Compound & Space group & System & Theory & Remark & Result \\
\hline
Hf₅Ru₄Zn(101) surface & P4/mmm & film thickness 12.6 Å & r2SCAN & - & mean distance to the nearest neighbour 2.706 Å; distance between the film's outermost nuclei 11.53 Å; shortest distance between two atoms 2.555 Å \\
CaIr₂In₇ & I4/mmm & V(In)× defect (12-fold site), 30-atom simulation cell & optB88-vdW & - & density of states within about 0.4 eV of the Fermi level 0.540 states/eV per atom \\
Hg₁₀SSeTe₈ & P1 & V(Hg)× defect (site 2 of 10), 40-atom simulation cell & HSE06 & - & theoretical widest gap near the Fermi level 0.336 eV; theoretical gap between filled and empty levels 0.000 eV \\
Sr₄PbS₅(110) surface & I4/m & film thickness 20.0 Å & BLYP & - & theoretical smallest direct gap 2.451 eV \\
Mg₆CdZnO₈ & Cmmm & - & DD-r2SCANH & - & theoretical widest gap near the Fermi level 5.102 eV; theoretical gap between filled and empty levels 5.102 eV \\
Ni₃Si₄ & C2/m & - & AM05 & doubtful: it includes the strain energy of another functional's geometry & formation energy -0.50 eV per atom \\
Mn₂AlSi & - & slab model of the (100) surface, ~8 Å thick, indexed on the ordered crystal's axes, outermost Al replaced by Zn & PBEsol & - & density of states within about 0.2 eV of the Fermi level 0.661 states/eV per atom; spin polarisation near the Fermi level -4.11 %; largest spin moment on one atom 2.653 μB \\
Pd₈In & I4/mmm & - & PBEsol & - & elastic constant C33 232.7 GPa; elastic constant C44 85.15 GPa; Poisson's ratio (Hill average) 0.366; longitudinal speed of sound in a polycrystal 4.733 km/s; transverse speed of sound in a polycrystal 2.178 km/s; elastic Debye temperature 296.3 K \\
KPtF₆ & R3̄m & - & r2SCAN+D3(BJ)+SOC & - & volume 14.6 Å³ per atom \\
rutile SnO2 & P42/mnm & (101) surface, 5.3 Å film & SevenNet-0+D3(BJ) (machine-learned potential) & - & surface energy 1.55 J/m² \\
Mg₅LaY₂(100) surface & I4/mmm & film thickness 5.3 Å & r2SCAN & - & density of states within about 0.2 eV of the Fermi level 1.050 states/eV per atom \\
RuNiAl12 & Amm2 & neutral H interstitial, 28-atom cell, from the pure elements & PET-OMAD-S (machine-learned potential) & - & formation energy 0.57 eV \\